[HSE06 + spin-orbit coupling] Hg₀.₄₃₇₅Cd₀.₅₆₂₅Se₀.₃₇₅Te₀.₆₂₅/InSb₀.₈₇₅P₀.₁₂₅ heterostructure (substrate: Cd₀.₄₃₇₅Mg₀.₅₆₂₅Te(110)) (remark: a layer has next to no gap; this method failed a lab check: barrier for electrons): CBO (InSb0.875P0.125 relative to Hg0.4375Cd0.5625Se0.375Te0.625) = 0.174 eV
[a dielectric-dependent hybrid + spin-orbit coupling] β-Ga2O3/β-In0.25Al0.75GaO3 heterostructure (substrate: β-In0.25Al0.75GaO3(2̄01)): CBO (β-In0.25Al0.75GaO3 relative to β-Ga2O3) = 0.546 eV, calculated band gap of β-Ga₂O₃ = 5.04 eV, calculated band gap of β-In0.25Al0.75GaO3 = 5.52 eV
[HSE06 + spin-orbit coupling] Ga₀.₇₅In₀.₂₅As/In₀.₁₂₅Al₀.₀₆₂₅Ga₀.₈₁₂₅As heterostructure (substrate: In₀.₁₂₅Al₀.₀₆₂₅Ga₀.₈₁₂₅As(001)): CBO (In0.125Al0.0625Ga0.8125As relative to Ga0.75In0.25As) = 0.155 eV, VBO (Ga0.75In0.25As relative to In0.125Al0.0625Ga0.8125As) = 0.0808 eV, calculated band gap of Ga0.75In0.25As = 0.914 eV, calculated band gap of In₀.₁₂₅Al₀.₀₆₂₅Ga₀.₈₁₂₅As = 1.15 eV
[HSE06 + spin-orbit coupling] InP/In0.6875Al0.125Ga0.1875P on InP(001): CBO (In₀.₆₈₇₅Al₀.₁₂₅Ga₀.₁₈₇₅P relative to InP) = 0.215 eV, VBO (InP relative to In₀.₆₈₇₅Al₀.₁₂₅Ga₀.₁₈₇₅P) = -0.0494 eV, calculated band gap of InP = 1.38 eV, calculated band gap of In₀.₆₈₇₅Al₀.₁₂₅Ga₀.₁₈₇₅P = 1.55 eV
[HSE06 + spin-orbit coupling] GaAs/In₀.₅Al₀.₂₅Ga₀.₂₅As₀.₃₁₂₅P₀.₆₈₇₅ heterostructure (substrate: In₀.₅Al₀.₂₅Ga₀.₂₅As₀.₃₁₂₅P₀.₆₈₇₅(001)): CBO (In₀.₅Al₀.₂₅Ga₀.₂₅As₀.₃₁₂₅P₀.₆₈₇₅ relative to GaAs) = 0.240 eV, VBO (GaAs relative to In₀.₅Al₀.₂₅Ga₀.₂₅As₀.₃₁₂₅P₀.₆₈₇₅) = 0.407 eV, calculated band gap of GaAs = 1.10 eV, calculated band gap of In₀.₅Al₀.₂₅Ga₀.₂₅As₀.₃₁₂₅P₀.₆₈₇₅ = 1.75 eV
[a dielectric-dependent hybrid + spin-orbit coupling] β-Al1.5In0.5O3/β-AlGaO3 on β-Ga2O3(−201): CBO (β-AlGaO₃ relative to β-Al₁.₅In₀.₅O₃) = -0.182 eV, calculated band gap of β-Al₁.₅In₀.₅O₃ = 6.11 eV, calculated band gap of β-AlGaO₃ = 6.05 eV
[HSE06 + spin-orbit coupling] Mg₀.₇₅Zn₀.₂₅S/ZnSe₀.₆₂₅S₀.₃₇₅ heterostructure (substrate: Zn₀.₆₈₇₅Cd₀.₃₁₂₅S(001)): CBO (ZnSe0.625S0.375 relative to Mg0.75Zn0.25S) = -0.277 eV, VBO (Mg0.75Zn0.25S relative to ZnSe0.625S0.375) = -1.24 eV, calculated band gap of Mg0.75Zn0.25S = 4.14 eV, calculated band gap of ZnSe0.625S0.375 = 2.62 eV
[HSE06 + spin-orbit coupling] In0.6875Ga0.3125As/In0.6875Al0.125Ga0.1875As on In0.75Al0.25P(001): CBO (In₀.₆₈₇₅Al₀.₁₂₅Ga₀.₁₈₇₅As relative to In₀.₆₈₇₅Ga₀.₃₁₂₅As) = 0.160 eV, VBO (In₀.₆₈₇₅Ga₀.₃₁₂₅As relative to In₀.₆₈₇₅Al₀.₁₂₅Ga₀.₁₈₇₅As) = 0.0737 eV, calculated band gap of In₀.₆₈₇₅Ga₀.₃₁₂₅As = 0.501 eV, calculated band gap of In₀.₆₈₇₅Al₀.₁₂₅Ga₀.₁₈₇₅As = 0.735 eV
[HSE06 + spin-orbit coupling] Al₀.₈₁₂₅In₀.₁₈₇₅N/Ga₀.₈₇₅Al₀.₁₂₅N heterostructure (substrate: GaN(0001)): CBO (Ga0.875Al0.125N relative to Al0.8125In0.1875N) = -0.171 eV, calculated band gap of Al0.8125In0.1875N = 3.67 eV, calculated band gap of Ga0.875Al0.125N = 3.47 eV
[a dielectric-dependent hybrid + spin-orbit coupling] β-Al₀.₂₅In₀.₂₅Ga₁.₅O₃/β-Ga₂O₃ heterostructure (substrate: β-Ga₂O₃(2̄01)): CBO (β-Ga₂O₃ relative to β-Al₀.₂₅In₀.₂₅Ga₁.₅O₃) = -0.0993 eV, calculated band gap of β-Al₀.₂₅In₀.₂₅Ga₁.₅O₃ = 5.05 eV, calculated band gap of β-Ga₂O₃ = 5.05 eV
[HSE06 + spin-orbit coupling] Cd₀.₆₂₅Zn₀.₃₇₅Se/Hg₀.₁₂₅Cd₀.₆₈₇₅Mg₀.₁₈₇₅S₀.₂₅Se₀.₆₂₅Te₀.₁₂₅ heterostructure (substrate: Zn₀.₃₁₂₅Cd₀.₆₈₇₅Se(001)): CBO (Hg0.125Cd0.6875Mg0.1875S0.25Se0.625Te0.125 relative to Cd0.625Zn0.375Se) = -0.153 eV, VBO (Cd0.625Zn0.375Se relative to Hg0.125Cd0.6875Mg0.1875S0.25Se0.625Te0.125) = -0.0645 eV, calculated band gap of Cd0.625Zn0.375Se = 1.61 eV, calculated band gap of Hg₀.₁₂₅Cd₀.₆₈₇₅Mg₀.₁₈₇₅S₀.₂₅Se₀.₆₂₅Te₀.₁₂₅ = 1.39 eV
[a dielectric-dependent hybrid + spin-orbit coupling] β-Ga₁.₇₅Al₀.₂₅O₃/β-Ga₂O₃ heterostructure (substrate: β-Al₀.₅In₀.₂₅Ga₁.₂₅O₃(2̄01)): CBO (β-Ga2O3 relative to β-Ga1.75Al0.25O3) = -0.170 eV, calculated band gap of β-Ga1.75Al0.25O3 = 5.14 eV, calculated band gap of β-Ga₂O₃ = 4.98 eV
[HSE06 + spin-orbit coupling] ZnTe₀.₃₁₂₅S₀.₆₈₇₅/ZnTe₀.₃₇₅Se₀.₆₂₅ heterostructure (substrate: ZnSe(001)): CBO (ZnTe0.375Se0.625 relative to ZnTe0.3125S0.6875) = 0.129 eV, VBO (ZnTe0.3125S0.6875 relative to ZnTe0.375Se0.625) = -0.281 eV, calculated band gap of ZnTe0.3125S0.6875 = 2.03 eV, calculated band gap of ZnTe0.375Se0.625 = 1.88 eV
[HSE06 + spin-orbit coupling] Zn₀.₆₈₇₅Mg₀.₃₁₂₅O/ZnO heterostructure (substrate: GaN(0001)): CBO (ZnO relative to Zn0.6875Mg0.3125O) = -0.439 eV, calculated band gap of Zn0.6875Mg0.3125O = 3.14 eV, calculated band gap of ZnO = 2.46 eV
[HSE06 + spin-orbit coupling] GaSb₀.₃₇₅As₀.₆₂₅/Ga₀.₅₆₂₅In₀.₄₃₇₅As heterostructure (substrate: InP(001)): CBO (Ga0.5625In0.4375As relative to GaSb0.375As0.625) = -0.340 eV, VBO (GaSb0.375As0.625 relative to Ga0.5625In0.4375As) = 0.331 eV, calculated band gap of GaSb0.375As0.625 = 0.637 eV, calculated band gap of Ga0.5625In0.4375As = 0.627 eV
[a dielectric-dependent hybrid + spin-orbit coupling] β-Ga1.75In0.25O3/β-Al0.25In0.5Ga1.25O3 heterostructure (substrate: β-Ga1.75In0.25O3(001)): CBO (β-Al0.25In0.5Ga1.25O3 relative to β-Ga1.75In0.25O3) = 0.0272 eV, calculated band gap of β-Ga1.75In0.25O3 = 4.74 eV, calculated band gap of β-Al₀.₂₅In₀.₅Ga₁.₂₅O₃ = 4.63 eV
[HSE06 + spin-orbit coupling] AlP/AlP₀.₀₆₂₅As₀.₉₃₇₅ heterostructure (substrate: GaAs(001)): CBO (AlP0.0625As0.9375 relative to AlP) = 0.424 eV, VBO (AlP relative to AlP0.0625As0.9375) = -0.324 eV, calculated band gap of AlP = 1.89 eV, calculated band gap of AlP0.0625As0.9375 = 1.99 eV
[HSE06 + spin-orbit coupling] Ge₀.₈₁₂₅Si₀.₁₈₇₅/Ge heterostructure (substrate: Si₀.₀₆₂₅Ge₀.₉₃₇₅(001)): CBO (Ge relative to Ge0.8125Si0.1875) = -0.00291 eV, VBO (Ge0.8125Si0.1875 relative to Ge) = -0.144 eV, calculated band gap of Ge0.8125Si0.1875 = 0.859 eV, calculated band gap of Ge = 0.712 eV
[HSE06 + spin-orbit coupling] AlP0.25As0.75/Ge heterostructure (substrate: AlP0.25As0.75(110)) (remark: this method failed a lab check: barrier for electrons): CBO (Ge relative to AlP0.25As0.75) = 0.0697 eV
[HSE06 + spin-orbit coupling] Al₀.₀₆₂₅Ga₀.₉₃₇₅P₀.₆₂₅Sb₀.₃₇₅/AlAs heterostructure (substrate: GaAs(001)): CBO (AlAs relative to Al₀.₀₆₂₅Ga₀.₉₃₇₅P₀.₆₂₅Sb₀.₃₇₅) = -0.290 eV, VBO (Al₀.₀₆₂₅Ga₀.₉₃₇₅P₀.₆₂₅Sb₀.₃₇₅ relative to AlAs) = 0.852 eV, calculated band gap of Al₀.₀₆₂₅Ga₀.₉₃₇₅P₀.₆₂₅Sb₀.₃₇₅ = 1.41 eV, calculated band gap of AlAs = 1.97 eV
[a dielectric-dependent hybrid + spin-orbit coupling] β-Ga1.5Al0.5O3/β-AlGaO3 heterostructure (substrate: β-Ga1.5Al0.5O3(001)): CBO (β-AlGaO3 relative to β-Ga1.5Al0.5O3) = 0.512 eV, calculated band gap of β-Ga1.5Al0.5O3 = 5.55 eV, calculated band gap of β-AlGaO₃ = 6.19 eV
[HSE06 + spin-orbit coupling] AlP/Al₀.₈₁₂₅In₀.₁₈₇₅P heterostructure (substrate: GaP(001)): CBO (Al0.8125In0.1875P relative to AlP) = 0.0678 eV, VBO (AlP relative to Al0.8125In0.1875P) = -0.200 eV, calculated band gap of AlP = 2.20 eV, calculated band gap of Al0.8125In0.1875P = 2.07 eV
[HSE06 + spin-orbit coupling] AlP₀.₃₇₅As₀.₆₂₅/Ga₀.₆₈₇₅Al₀.₃₁₂₅As heterostructure (substrate: GaAs(001)): CBO (Ga0.6875Al0.3125As relative to AlP0.375As0.625) = 0.314 eV, VBO (AlP0.375As0.625 relative to Ga0.6875Al0.3125As) = -0.531 eV, calculated band gap of AlP0.375As0.625 = 1.93 eV, calculated band gap of Ga0.6875Al0.3125As = 1.72 eV
[HSE06 + spin-orbit coupling] Ge/AlAs on GaAs(110) (remark: this method failed a lab check: barrier for electrons): CBO (AlAs relative to Ge) = -0.000706 eV [observed: the interface of Ge with AlAs: conduction band offset 0.67 eV (AlAs's edge is the higher, average over several interfaces, amorphous or crystalline Ge, photoemission)]